rSCAN gives the (110) surface of LiF (space group Fm-3m) (7.2 Å film) a surface energy per unit area of 0.94 J m-2. In the lab, LiF (Fm-3m) shows a surface energy of 0.34 J/m² (single crystal, solid-vapour).
EAM (force field) predicts that the (100) facet of tetragonal intermetallic Co₂NiAl (space group I4/mmm, No. 139) (t_film = 5.3 Å) has a surface energy per unit area of 1.68 J m-2.
PET-OMat-S (machine-learned potential) predicts that the (110) facet of cubic intermetallic AgPdAl₂ (space group Fm3̄m, No. 225) (t_film = 11.1 Å) has a surface energy per unit area of 0.73 J m-2.
PET-OMat-S (machine-learned potential) gives the (001) surface of YP (space group Fm-3m) (11.2 Å film) a surface energy per unit area of 0.72 J m-2.
r2SCAN gives the (101) surface of Zr2Fe (space group I4/mcm) (4.2 Å film) a surface energy per unit area of 1.78 J m-2.
AM05 predicts that the (101) facet of tetragonal intermetallic NiRu (space group P4/mmm, No. 123) (t_film = 10.5 Å) has a surface energy per unit area of 2.56 J m-2.
PET-OMat-S (machine-learned potential) gives the (100) facet of orthorhombic Cu₂GeSe₃ (t_film = 4.0 Å) a surface energy per unit area of 0.25 J m-2.
WC predicts that the (112̄0) facet of rhombohedral MgCd₄Se₃Te₂ (space group R3m, No. 160) (t_film = 6.6 Å) (remark: doubtful: it includes the strain energy of another functional's geometry) has a surface energy per unit area of 0.37 J m-2.
SevenNet-l3i5 (machine-learned potential) gives the (11-20) surface of Y2C electride (space group R-3m) (5.3 Å film) a surface energy per unit area of 1.07 J m-2.
PBEsol predicts that the (11-20) surface of ZrNbC2 (space group R-3m) (9.6 Å film) has a surface energy per unit area of 3.42 J m-2.
SevenNet-l3i5 (machine-learned potential) gives the (101̄0) facet of hexagonal close-packed Sr (t_film = 3.6 Å) a surface energy per unit area of 0.18 J m-2.
PET-OMAD-S (machine-learned potential) predicts that the (010) facet of orthorhombic MgPbS₂ (magnesium lead sulfide) (space group Pmmn, No. 59) (t_film = 11.4 Å) has a surface energy per unit area of 0.17 J m-2.
PBE predicts that the (100) facet of orthorhombic ordered Ga₀.₂Al₀.₈As (space group Imm2, No. 44) (t_film = 4.1 Å) has a surface energy per unit area of 0.55 J m-2.
PBEsol predicts that the (001) facet of pyrite CuS₂ (t_film = 11.4 Å) has a surface energy per unit area of 0.29 J m-2.
SevenNet-0 (machine-learned potential) gives the (112̄0) facet of hexagonal intermetallic YGa₂ (space group P6/mmm, No. 191) (t_film = 10.6 Å) a surface energy per unit area of 1.07 J m-2.
LDA gives the (010) facet of monoclinic Ni₃In₂Sb₂ (nickel indium antimonide) (space group Cm, No. 8) (t_film = 8.1 Å) (remark: doubtful: it includes the strain energy of another functional's geometry) a surface energy per unit area of 1.22 J m-2.
PET-OMat-S (machine-learned potential) predicts that the (100) facet of monoclinic HfTiGe₂Si₂ (space group C2, No. 5) (t_film = 4.4 Å) has a surface energy per unit area of 1.17 J m-2.
r2SCAN predicts that the (11-20) surface of wurtzite CdSe (space group P63mc) (4.3 Å film) has a surface energy per unit area of 0.30 J m-2.
CHGNet 0.3.0 (machine-learned potential) predicts that the (110) facet of zincblende AlAs (t_film = 4.0 Å) has a surface energy per unit area of 0.46 J m-2.
r2SCAN gives the (110) facet of cubic Rb₂Se (t_film = 5.7 Å) a surface energy per unit area of 0.22 J m-2.
r2SCAN predicts that the (001) facet of monoclinic HfSe₂ (hafnium selenide) (space group P2₁/c, No. 14) (t_film = 13.2 Å) has a surface energy per unit area of 0.66 J m-2.
r²SCAN+D3(BJ) predicts that the (100) surface of GaAl2As3 (space group I-4m2) (4.0 Å film) (remark: doubtful: it includes the strain energy of another functional's geometry) has a surface energy per unit area of 0.77 J m-2.
r2SCAN gives the (101̄0) facet of trigonal TiCrSb₂ (titanium chromium antimonide) (space group P3̄m1, No. 164) (t_film = 14.0 Å) (remark: doubtful: it includes the strain energy of another functional's geometry) a surface energy per unit area of 1.06 J m-2.
MACE-MPA-0 (machine-learned potential) predicts that the (112̄0) facet of trigonal MgCdSSe (space group P3m1, No. 156) (t_film = 12.5 Å) has a surface energy per unit area of 0.31 J m-2.